According to r2SCAN, In2Pd6BH in Fm-3m has an E_form of -0.46 eV per atom.
At the r2SCAN level, Ag2CuPt3 in P-3m1 shows an E_form of -0.11 eV per atom.
According to r2SCAN, RbAlO2 in Fd-3m has an E_form of -2.77 eV per atom.
At the HSE06+D3 level, AlScP2 in I-42d shows an E_form of -0.82 eV per atom.
According to r2SCAN, Na6WSiS8 in I-4 has an E_form of -1.14 eV per atom.
At the HSE06 level, GaBe2PN4 in I-4 shows an E_form of -0.94 eV per atom.
According to r2SCAN+rVV10, InMg6LiTe8 in Imm2 has an E_form of -0.94 eV per atom.
At the r2SCAN level, Li5AlF8 in P4332 shows an E_form of -3.38 eV per atom.
According to r2SCAN+rVV10, Re2Zn4Te5O26 in R-3 has an E_form of -1.32 eV per atom.
At the PBEsol level, monoclinic lithium metavanadate shows an E_form of -2.38 eV per atom.
According to PBE0, Mg7CuCa24O32 in Fmmm has an E_form of -2.82 eV per atom.
According to PBEsol, Hf3UC4 in Pm-3m has an E_form of -0.72 eV per atom.
At the r2SCAN level, MoZr3Si4O16 in Pmm2 shows an E_form of -3.13 eV per atom.
At the r2SCAN level, hcp iron shows an E_form of 0.17 eV per atom.
According to r2SCAN+U, Ba7CuFe8As16O44 in Amm2 has an E_form of -1.89 eV per atom.
At the r2SCAN+rVV10 level, Sc3S4 in R-3m shows an E_form of -2.12 eV per atom.
According to r2SCAN, ZnFe3Ti2 in P-3m1 has an E_form of -0.10 eV per atom.
According to r2SCAN+rVV10, zirconium nitride fluoride (ZrNF) in R-3m has an E_form of -2.76 eV per atom.
At the r2SCAN level, CuRbS4 in C2/c shows an E_form of -0.51 eV per atom.
According to r2SCAN, W9Al in P4/m has an E_form of 0.04 eV per atom.
At the r2SCAN+rVV10 level, Sn2Pd4Cs3 in P-6 shows an E_form of -0.21 eV per atom.
According to r2SCAN, PaRu2Al in Fm-3m has an E_form of -0.59 eV per atom.
According to r2SCAN+rVV10, WTaTe in P4/nmm has an E_form of -0.06 eV per atom.
According to r2SCAN, Ni3Th3Sb4 in P-4m2 has an E_form of -0.69 eV per atom.
According to r2SCAN, Cs2KLaF6 in P21/c has an E_form of -3.54 eV per atom.
At the r2SCAN+rVV10 level, SrCN2 in Pa-3 shows an E_form of -1.00 eV per atom. In the lab, SrCN2 (phase not stated) shows a formation enthalpy of -72.5 kcal/mol (298 K).
At the r2SCAN+rVV10 level, HgRbBr3 in P4/mmm shows an E_form of -1.14 eV per atom.
At the r2SCAN level, Cu21IrRh6Mg14 in R-3 shows an E_form of -0.22 eV per atom.
At the r2SCAN level, UDyO4 in Fd-3m shows an E_form of -3.78 eV per atom.
At the HSE06+D3 level, ScCuSrBaO3Se in P4/nmm shows an E_form of -2.70 eV per atom.
At the r2SCAN level, tetragonal Nb4N3 shows an E_form of -1.14 eV per atom.
At the PBEsol level, hafnium(IV) nitride (Hf3N4) in Pnma shows an E_form of -1.72 eV per atom.